Within DFT-PBEsol, FeTi7N2 in Fm-3m (remark: not the ground state) is found to have a lowest ω_opt(Γ) (< 0 if imaginary) of -72.10 cm^-1.

Within SG4, Zn2Hg4PbCdTe8 in Cm (remark: doubtful: the gap is so narrow that the bands may be crossed or inverted) is found to have a calculated min. direct gap of 0.069 eV.

Within DFT-PBEsol, Ti4GeN2 in Cmcm (-1.5% uniaxial strain along [100]) is found to have a mean atomic volume of 12.0 A^3/atom.

Within PET-OMat-S (machine-learned potential), Ti5Ru6W in Cmmm is found to have a bulk modulus of 218 GPa.

Pd5Ni4 in Immm (+1% uniaxial strain along [100]) was studied in DFT-PBEsol, where its mean atomic volume equals 12.9 A^3/atom.

PdTe5 in C2/m was studied in DFT-r2SCAN, where its N(E) within ~0.2 eV of EF equals 0.143 states/eV per atom.

Dy2O3 in P-3m1 was studied in PBEsol+SOC, where its N(E) within ~0.2 eV of EF equals 2.489 states/eV per atom, its maximum site-projected spin moment equals 4.742 Bohr magnetons and its max. abs. orbital moment on a single atom equals 2.681 Bohr magnetons.

SnCuAg2 in P4/mmm was studied in DFT-r2SCAN, where its E_f equals 0.11 eV/atom.

Sc5Co4Sb in P4/mmm (spins alternating (110) planes) was studied in DFT-HSE06 (remark: doubtful: it includes the strain energy of another functional's geometry), where its total energy with respect to the ferromagnetically initialised solution equals 167.4 meV per Co atom.

Within rev-vdW-DF2, Ta2PtTe6 in P-1 (remark: doubtful: it relaxed to a cell whose proportions differ from the given one's by over 8%) is found to have an E_f of -0.32 eV/atom.

Within rVV10, C2H4N2S2 in P21/c (at 1 GPa) (remark: without LO-TO splitting) is found to have a highest optical phonon frequency at Γ of 3084 cm^-1.

Within rev-vdW-DF2, Pt2TiSSe5 in P3m1 is found to have a mean atomic volume of 20.9 A^3/atom.